Computed values

Compound; Space group; System; Functional; Remark; Result
α-quartz SiO2; P3221; interstitial Cu, net spin 1 μB at charge +2 and 0 μB at charge +1, in a metastable form at charge +1; HSE06; such values missed their lab check; "relaxation energy in charge state +2, from the equilibrium geometry of charge state +1 1.24 eV; HR factor, q = +2, starting at the q = +1 geometry 39; effective phonon frequency ħΩ for charge state +2 in the +2/+1 configuration coordinate diagram 25 meV; relaxation energy in charge state +1, from the equilibrium geometry of charge state +2 1.29 eV; HR factor, q = +1, starting at the q = +2 geometry 46; effective phonon frequency ħΩ for charge state +1 in the +2/+1 configuration coordinate diagram 22 meV"
bare C54-TiSi2(001); -; "reaction Si(nPr)(OMe)3 → C6H15O3Si* + H* (by C-H scission; Si(nPr)(OMe)3 = trimethoxy(propyl)silane), 1.57 nm² cell"; RPBE//r2SCAN+rVV10; "not checked against measurements; the slab has a lower form"; reaction energy from the separated reactants to the adsorbed products 1.07 eV